First-principles data

Q: What does WC give for Sc2Pt9Zn (space group P4/mmm)?
A: The density of states within about 0.4 eV of the Fermi level is 0.677 states/eV per atom.

Task: estimate the SG4 result for Ta8V (space group I4/mmm).
Answer: density of states within about 0.4 eV of the Fermi level 1.421 states/eV per atom

Task: estimate the GFN1-xTB (tight binding) result for Se incorporated on the S sublattice (site 3 of 8) in NbWS4 (niobium tungsten sulfide) (space group R3m) (1 in 24).
Answer: density of states within about 0.4 eV of the Fermi level 0.503 states/eV per atom

Q: What does LDA give for MgScNiCu intermetallic (space group F-43m)?
A: The density of states within about 0.4 eV of the Fermi level is 0.664 states/eV per atom.

Task: estimate the LDA result for BaSr3Ir2O8 (space group Amm2).
Answer: density of states within about 0.4 eV of the Fermi level 0.466 states/eV per atom

Task: estimate the AM05 result for a neutral missing Cu atom in Ca4CuGa intermetallic (space group I422) (24-atom cell).
Answer: density of states within about 0.4 eV of the Fermi level 0.906 states/eV per atom

Task: estimate the r²SCAN+SOC result for In incorporated on the Sc sublattice in ScTe2 (scandium telluride) (space group C2/m) (1 in 10) (remark: doubtful: the cells may differ in a second way, such as a distortion that only some of them made, so their differences needn't come from the stated change).
Answer: density of states within about 0.4 eV of the Fermi level 0.185 states/eV per atom

Q: What does r²SCAN+SOC give for TaNbAu intermetallic (space group P4/nmm)?
A: The density of states within about 0.4 eV of the Fermi level is 0.692 states/eV per atom.

Task: estimate the HSE12s result for a neutral Pd vacancy (site 8 of 8) in Pd4Au2Ag (space group P1) (28-atom cell).
Answer: density of states within about 0.4 eV of the Fermi level 0.572 states/eV per atom

Task: estimate the HISS result for MgRh6Si4 (magnesium rhodium silicide) (space group P-6m2).
Answer: density of states within about 0.4 eV of the Fermi level 0.249 states/eV per atom

Q: What does PBEsol give for Ge incorporated on the Cu sublattice in CuAl2O4 (copper aluminate) (space group Fddd) (1 in 4)?
A: The density of states within about 0.4 eV of the Fermi level is 0.396 states/eV per atom, the spin polarisation near the Fermi level is -45.70 %, the net spin moment of the cell is 1 μB and the largest spin moment on one atom is 0.294 μB.

Q: What does LAK give for rutile-type iridium oxide?
A: The density of states within about 0.4 eV of the Fermi level is 0.496 states/eV per atom.

Task: estimate the r²SCAN result for In incorporated on the Si sublattice (4-fold site) in Zr2NiSi2 (zirconium nickel silicide) (space group C2/m) (1 in 12) (remark: doubtful: the average over energy may be far from the value at the Fermi level itself, and can even change the other way).
Answer: density of states within about 0.4 eV of the Fermi level 0.513 states/eV per atom

Task: estimate the HSE06+D3(BJ) result for Pt3Se7TaTe (space group Pm).
Answer: density of states within about 0.4 eV of the Fermi level 0.289 states/eV per atom

Task: estimate the vdW-DF-C09 result for a neutral Ir-on-Cu antisite in MgIrCuAl (space group F-43m) (32-atom cell).
Answer: density of states within about 0.4 eV of the Fermi level 0.371 states/eV per atom

Task: estimate the PBEsol result for a neutral Y vacancy (11-fold site) in Y6PdBi2 (space group P31m) (27-atom cell).
Answer: density of states within about 0.4 eV of the Fermi level 1.198 states/eV per atom

Task: estimate the PBEsol result for RuCo2Ni2Si10 (ruthenium cobalt nickel silicide) (space group I4/mmm).
Answer: density of states within about 0.4 eV of the Fermi level 0.303 states/eV per atom, shear modulus (Hill average) 65.90 GPa, Young's modulus (Hill average) 176.3 GPa, elastic constant C11 267.7 GPa, elastic constant C12 110.8 GPa and elastic constant C13 158.0 GPa

Task: estimate the AM05 result for RhAu2Zn3 (space group P4/mmm).
Answer: density of states within about 0.4 eV of the Fermi level 0.271 states/eV per atom

Task: estimate the WC result for Ti4C3O (space group Pm-3m).
Answer: density of states within about 0.4 eV of the Fermi level 0.336 states/eV per atom

Task: estimate the r²SCAN result for neutral Nb on the Mo site in CMoNNb (space group P-6m2) (32-atom cell).
Answer: density of states within about 0.4 eV of the Fermi level 0.376 states/eV per atom

Q: What does r²SCAN+SOC give for the neutral Ir self-interstitial in Ca2IrPd3Ga4 intermetallic (space group P-4m2) (30-atom cell)?
A: The density of states within about 0.4 eV of the Fermi level is 0.385 states/eV per atom.

Q: What does OFR2 give for Sr2CaAl7 intermetallic (space group P-4m2)?
A: The density of states within about 0.4 eV of the Fermi level is 0.401 states/eV per atom.

Task: estimate the LDA result for In4Se3S2 (space group C2/m).
Answer: density of states within about 0.4 eV of the Fermi level 0.245 states/eV per atom

Q: What does HSE06 give for neutral Al on the Co site in Hf3RhCo2Al3 intermetallic (space group P31m) (27-atom cell)?
A: The density of states within about 0.4 eV of the Fermi level is 0.388 states/eV per atom.

Task: estimate the revTPSS result for CSc3Si (space group Pm-3m).
Answer: density of states within about 0.4 eV of the Fermi level 0.427 states/eV per atom

Task: estimate the r²SCAN result for Y8As3PS3 (space group R-3m).
Answer: density of states within about 0.4 eV of the Fermi level 0.353 states/eV per atom

Q: What does PBEsol+SOC give for Sc2Co3Si (scandium cobalt silicide) (space group P63/mmc)?
A: The density of states within about 0.4 eV of the Fermi level is 0.944 states/eV per atom.

Q: What does mBEEF give for a neutral missing Ag atom in Sc2AgAl2 intermetallic (space group P4/mbm) (30-atom cell)?
A: The density of states within about 0.4 eV of the Fermi level is 0.653 states/eV per atom.

Task: estimate the r²SCAN result for Ir substituting for Pt in VPt3 (space group Pm-3m) (1 in 24) (remark: doubtful).
Answer: density of states within about 0.4 eV of the Fermi level 0.884 states/eV per atom, spin polarisation near the Fermi level 55.62 %, net spin moment of the cell 10.44 μB and largest spin moment on one atom 1.767 μB

Q: What does HSE06 give for a neutral missing Ca atom in SrCa2Pd2 intermetallic (space group P4/mbm) (30-atom cell)?
A: The density of states within about 0.4 eV of the Fermi level is 0.405 states/eV per atom.

Task: estimate the r²SCAN+rVV10 result for a neutral interstitial B atom in Se4Ta2Te2W (space group P3m1) (36-atom cell) (remark: doubtful: the cells may differ in a second way, such as a distortion that only some of them made, so their differences needn't come from the stated change).
Answer: density of states within about 0.4 eV of the Fermi level 0.437 states/eV per atom

Task: estimate the r²SCAN+rVV10 result for Si incorporated on the Ge sublattice (next to 4 Ir and 5 Ni) in IrNi3Ge2 (iridium nickel germanide) (space group Pmc21) (1 in 8).
Answer: density of states within about 0.4 eV of the Fermi level 0.367 states/eV per atom